a-Si3N4 with 4.3 NH2/nm² and 4.3 NH/nm², reaction N-H* + MoOF4 → N-MoOF3* + HF, surface cell area 1.16 nm²; r2SCAN+rVV10 (remark: its edge-sharing tetrahedra may be unusually reactive; one patch of a glass that a learned potential made; the slab has a lower form); length of the new Mo-N bond in the product 1.87 Å
α-cristobalite SiO2(101) with single silanols (one OH per surface Si) at 4.9 per nm², reaction O-Mo(NtBu)2(NMe2)* + NH3 → O-Mo(NtBu)2(NH2)* + HNMe2 (co-reactant's ligand exchange; following O-H* + Mo(NtBu)2(NMe2)2 → O-Mo(NtBu)2(NMe2)* + HNMe2; the grafted Mo is bonded to one O of the surface), 1.63 nm² supercell; r2SCAN+rVV10; length of the new Mo-N bond in the product 1.94 Å